We ran CCSD(T)//ωB97X-D3(BJ) on the F⁻ + OsF4⁺ ion-pair channel of gas-phase OsF5 under electron impact (remark: not checked against measurements; a ground state's spin is unsure) and found that its Eth (thermochemical, 0 K) is 11.02 eV.

When an In atom (bonded to 5 O; to 6 O without the defect; 3.06 Å from the defect) at an O vacancy with two H 3.9 and 4.1 Å away (charge 0; as two H on metals; the missing O was bonded to 3 Ga; the metals nearest to the vacant site are Ga at 2.1 Å, Ga at 2.1 Å, Ga at 2.8 Å, Ga at 2.9 Å and Ga at 2.9 Å) in indium gallium oxide (amorphous, 1 In per 5 Ga) is calculated with DFT-r2SCAN (remark: not checked against measurements; a learned potential made the glass; includes a lasting rearrangement of the glass; with the core hole its sign may differ), the In 1s BE shift (initial state only) vs. mean In BE of the defect-free film is -0.24 eV and the In 1s binding energy shift in the initial-state approximation, relative to the same atom without the defect is -0.14 eV.

When vacancy-mediated migration of palladium in Ti2AlC (P63/mmc) (substitutional on the Al site, paired with V_Al) is calculated with DFT-r2SCAN, the net atomic charge of Pd from Bader analysis, lowest-energy state is -1.74 e, the Pd magnetic moment in the lowest-energy configuration is 0 μ_B, the ΔV_rel (ground state) is -1.7 Å^3, the shortest Pd–Ti interatomic distance in the most stable configuration is 2.83 Å and the shortest Pd–Al interatomic distance in the most stable configuration is 2.86 Å.

We ran r2SCAN on r2SCAN+rVV10 geometries on a surface O atom (bonded to Hf, and to Ta of the adsorbate; accepting an H bond from O; 0.3 Å below the adsorbate-free surface's top heavy atom) beside the adsorbed product of the step O-H* + Ta(NMe2)5 → O-Ta(NMe2)4* + HNMe2 on hydroxyl-covered m-HfO2(-111) with terminal OH at 2.3/nm², bridging OH at 2.3/nm² and H2O at 2.3/nm² (adsorbate coverage of 0.76 per nm²) (remark: the product may have lower forms) and found that its Bader charge on O in the ground state is -1.21 e and its q_Bader(O) with the core hole (hole charge included) is -0.76 e.

We ran DFT-r2SCAN on interstitial H next to interstitial H in CuAu-I ordered InGaAs2 (P-4m2) (In and Ga in alternate (001) planes (the real alloy is mostly random), charge 0, Cs symmetry, local vibrational mode: the 3rd highest of 4, mainly a rattling of the whole H2 molecule) and found that its modal KE fraction on the other defect H is 0.51, its proportion of the vibrational mode's kinetic energy carried by one atom of the defect's hydrogen pair is 0.48 and its angle between the c axis and the displacement of the other of the two H atoms in the defect is 82 deg.

When an O atom (bonded to 1 Ga and 3 Zn; 2.62 Å from the defect) at an O vacancy (charge +2; the missing O was bonded to 1 In and 3 Zn; nearest metals Zn at 1.9 Å, Zn at 2.4 Å, Zn at 2.4 Å, In at 2.6 Å and Zn at 3.1 Å) in In-Ga-Zn oxide (amorphous, 2:1:2 metal atomic ratio) is calculated with LAK on r2SCAN geometries (remark: such values missed their lab check; a learned potential made the glass), the ¹⁷O NMR quadrupolar coupling parameter C_Q is 3.10 MHz.

When the vapor-phase conversion of Pt(CH3)2(CO)2 and NH2 into Pt(CH2)(CH3)(CO)2 and NH3 by an abstraction mechanism is calculated with ωB97X-D3(BJ), the first product's Hirshfeld charge on platinum is 0.25 e, the distance between the newly bonded N and H atoms in the second product is 1.01 Å, the MBO(N–H) for the new bond in the second product is 1.00 and the q_Hirshfeld(N) in product 2 is -0.33 e.

We ran DFT-HSE06 on copper substituting for yttrium (CuY) in cubic Y2O3 (charge +1, spin 1/2, on the Y site with 6 O at a mean 2.28 Å, about C1 symmetry, nucleus: O with 3 Y at 2.27 to 2.37 Å, with the most spin) and found that its ¹⁷O isotropic hyperfine coupling constant is -43.8 MHz, its uniaxial hyperfine constant b of the oxygen-17 nucleus (A∥ = a + 2b) is -124 MHz, its ¹⁷O quadrupole coupling constant is -14.8 MHz, its electric field gradient asymmetry parameter is 0.04, its atomic spin population (Voronoi partitioning) is 0.845 electrons and its atomic s spin population ρs (PAW sphere) is 0.012 electrons.

We ran DFT-r2SCAN on one argon atom introduced into the amorphous Ti35Al15N50 structure (in one cell, at the highest saddle of the easiest endless path, with nearby atoms Ti 2.41, Ti 2.49, Ti 2.60, N 2.64, N 2.66, Ti 2.66, N 2.72, N 2.76, Ti 2.84 Å away) (remark: a learned potential made the glass) and found that its Ar Bader charge is -0.22 e, its estimated argon partial volume v_Ar is 15.9 Å^3, its Δμ_cell from adding Ar is -0.71 μ_B and its maximum host-atom displacement (N atom) is 1.93 Å.

When layered hexagonal ZnO alloyed with Be (8.33% of the cation sublattice), flat layers imposed (in-plane lattice fixed to that of wurtzite (0001) at -3% biaxial strain, one Zn44Be4O48 special quasirandom structure) is calculated with HSE06 on r2SCAN+rVV10 geometries (remark: this method missed its lab check), the computed band gap Eg (counting any defect levels) is 2.67 eV.

We ran binary-encounter-Bethe (BEB) theory on G0W0 levels//ωB97X-D3(BJ) on gaseous WSF2 (name: difluorosulfidotungsten) (remark: not checked against measurements) and found that its maximum total electron ionization cross section σ_max is 10.9 Å² and its E(σ_max) for electron-impact ionization is 78 eV.

When an ordered monolayer of the carboxylic acid C11H5F17O2 (R-COOH → RCOO* + H*, R = 1H,1H,2H,2H-perfluorodecyl, H* on a surface anion) on bare monoclinic ZrO2(001) substrate (3.73 molecules/nm², 1 per cell) is calculated with rev-vdW-DF2 (remark: not checked against measurements; the surface may rebuild to a lower form; includes a rearrangement of the surface), the per-molecule reaction energy ΔEr (from the uncoated surface and gaseous reactant, ΔEr < 0 favorable) is -2.89 eV and the reaction energy per unit area relative to the uncoated surface and gas-phase molecules (negative = favorable) is -10.8 eV/nm².